Simulation summary

Q: What does r2SCAN give for EuHfO3 [Imma]?
A: The V/N is 14 A^3/atom.

Task: estimate the r2SCAN result for trigonal GdLuCu$_{2}$Ge$_{2}$ [P3m1].
Answer: bulk modulus B 96 GPa

Task: estimate the r2SCAN result for tetragonal MgMn$_{2}$Ni$_{4}$Al [P4/mmm].
Answer: magnetic moment 1.3 μB/atom

Task: estimate the r2SCAN+U result for orthorhombic perovskite NaMnF$_{3}$.
Answer: maximum altermagnetic spin splitting 0.02 eV, average AM spin splitting 0.002 eV and stabilization energy of the best altermagnetic state over the best non-altermagnetic state 7.9 meV per magnetic atom